DFT results

Within r²SCAN, monoclinic Hf₀.₅Zr₀.₅O₂ (P21/c) with Sc on 6.25% of its metal sites, 1.56% of its O sites vacant as charge compensation and an extra 3.12% vacant without it (stress-free, one quasi-random Hf15Zr15Sc2O61 cell) (remark: not checked against measurements) is found to have a calculated band gap (counting any defect levels) of 1.39 eV.